First-principles data

Calculations on α-ReO2 with r2SCAN meta-GGA yield a number of 5d electrons per rhenium atom in filled states of 4.7, an occupied Re 5d band center relative to the Fermi level of -4.90 eV, a number of 2p electrons per oxygen atom in filled states of 4.9 and an occupied O 2p band center relative to the Fermi level of -6.42 eV. With r2SCAN meta-GGA, we obtain for BaSr2F8 in Cm a V/N of 16.0 A^3/atom. With r2SCAN+rVV10, we obtain for BaAgTe2 in P4/nmm a Fermi-level density of states g(EF) in the presence of SOC of 0.12 per eV per atom. With r2SCAN+rVV10 shifted to the HSE06 gap, we obtain for C16H20N2O6 in P-1 a zero-frequency electronic refractive index of 1.72, a high-frequency dielectric constant of 2.97, an index of refraction at 589 nm of 1.77, an optical birefringence (λ → ∞) of 0.386, an optical anisotropy Δn (589 nm) of 0.451 and an Abbe value of 21. With r2SCAN+rVV10, we obtain for La3AlCrSe7 in P1, triclinic an electron band mass of 4.10 mₑ. With r2SCAN+U, we obtain for Cs3FeO4 in Imm2, orthorhombic a number of 5p electrons per cesium atom in filled states of 5.9, a cesium 5p band centre (filled states only, valence band top at zero) of -8.31 eV, a number of 3d electrons per iron atom in filled states of 5.7, an iron 3d band centre (filled states only, valence band top at zero) of -5.11 eV, a number of 2p electrons per oxygen atom in filled states of 5.0 and an oxygen 2p band centre (filled states only, valence band top at zero) of -2.52 eV. Calculations on Cs2UAsSe6 in P-3m1, trigonal with r2SCAN+rVV10 yield a total magnetic moment per atom of 0.00 Bohr magnetons per atom. Calculations on Fr4CuSb2Cl12 in C2/m, monoclinic with r2SCAN+rVV10 yield a magnitude of ms(Cu) with SOC of 0.28 μ_B and a total spin moment (SOC included) of 0.50 μB per formula unit.